| formula | theory | remark | Δ_rG (500 K, 1 bar) [kJ mol⁻¹] | Δ_rG (700 K, 1 bar) [kJ mol⁻¹] |
|---|---|---|---|---|
| the gas-phase reaction ZrI4 + NH3 → ZrI3(NH2) + HI | ωB97M-V//PBE0-D3(BJ) | not checked against measurements | 40 | 31 |